DFT results

* Mn₃Ge₅ (space group #118), (100) slab, terminated by Ge (out of 3 Ge), with Ge, Ge, 2 Ge (out of 3 Ge), 6 Mn and 3 Ge beneath: r2SCAN meta-GGA tensile surface stress τ averaged over in-plane directions 0.3 N/m